Simulation summary

Within HSE06 on r²SCAN geometries, an O atom (bonded to 4 In; 3.77 Å from the defect) at interstitial H (charge -1; as H on metal; nearest metals In at 1.8 Å, In at 1.9 Å, In at 2.6 Å, Zn at 3.2 Å and In at 3.6 Å) in a-InGaZnO4 (cooling rate 270 K/ps) (remark: such values missed their lab check; a learned potential made the glass; usually not the lowest form at this charge) is found to have a ¹⁷O C_Q of -1.31 MHz.